DFT results

Within harmonic transition-state theory on rev-vdW-DF2, the reaction H2* + F* → HF* + H* on Mo(111) (remark: this method missed its lab check on barriers; only an estimate, as no saddle converged) is found to have a log10(kf/s⁻¹) at 200 °C, per site at unit coverages of 6.0, a log10(kf/s⁻¹) at 300 °C, per site at unit coverages of 7.3, a log10(kf/s⁻¹) at 400 °C, per site at unit coverages of 8.1 and a log10(k_rev/s⁻¹) at 300 °C, per site at unit coverages of 12.7.
the decomposition of surface-bound CHC(O)O to surface-bound CC(O)O and hydrogen adatom on Ru(10-15) was studied in harmonic transition-state theory on rev-vdW-DF2 (remark: this method missed its lab check on barriers), where its log10(kf/s⁻¹) at 200 °C equals 11.5, its log10(kf/s⁻¹) at 300 °C equals 11.8, its log10(kf/s⁻¹) at 400 °C equals 12.1 and its log10(k_rev/s⁻¹) at 300 °C, per site at unit coverages equals 5.2.
the reaction Rh(acac)(CO)2* + O* → Rh(acac)(CO)* + CO2* on Rh(111) precovered with 5.1 O per nm² (1.57 nm² cell, acac: acetylacetonate) was studied in harmonic transition-state theory on r²SCAN+rVV10//rev-vdW-DF2 (remark: the same calculation in rev-vdW-DF2 missed its lab check on clean surfaces' barriers; the barrier may be too low, as DFT didn't follow the whole path; DFT didn't follow the whole path; the slab's lower magnetic state isn't used; may be too fast, as any rise to the separated fragments isn't counted), where its log10(kf/s⁻¹) at 200 °C, per site at unit coverages equals -1.3, its log10(kf/s⁻¹) at 300 °C, per site at unit coverages equals 1.2 and its log10(kf/s⁻¹) at 400 °C, per site at unit coverages equals 3.0.
the reaction CHCF* → CCF* + H* on Ir(111) was studied in harmonic transition-state theory on rev-vdW-DF2 (remark: this method missed its lab check on barriers), where its log10(kf/s⁻¹) at 200 °C equals -1.0, its log10(kf/s⁻¹) at 300 °C equals 1.5, its log10(kf/s⁻¹) at 400 °C equals 3.3, its log10(k_rev/s⁻¹) at 300 °C, per site at unit coverages equals 6.8 and its reactive sticking coefficient at 300 °C (log10) equals 0.0.